Simulation summary

Compound & Symmetry & Theory & Mean bond length between the B site and its 4 nearest neighbours [Å] \\
\hline
monoclinic Sc2BAl3N6 & Cm & PBEsol & 1.811 \\